formula; space group; system; functional; remark; formation energy [eV]
V4AuCuC2; P-6m2; neutral V vacancy (site 2 of 2), 32-atom cell, from the pure elements; vdW-DF3-opt1; doubtful: it includes the strain energy of another functional's geometry; 3.87
LaAu₅Ga₂Sn; P4/mmm; neutral Sn-site vacancy, 36-atom cell, from the pure elements; mBEEF; doubtful: it includes the strain energy of another functional's geometry; 0.70